According to HSE06 on r2SCAN geometries, a Zn atom (bonded to 4 O; 3.51 Å from the defect) at an O vacancy (charge 0; the missing O was bonded to 1 In, 1 Ga and 1 Zn; nearest metals Zn at 1.4 Å, Ga at 1.7 Å, In at 1.9 Å, Zn at 2.8 Å and Zn at 3.4 Å) in amorphous InGaZnO4 of low density (5.53 g/cm³) (remark: such values missed their lab check; a learned potential made the glass) has a ⁶⁷Zn quadrupole coupling C_Q (eQV_zz/h) of 34.1 MHz.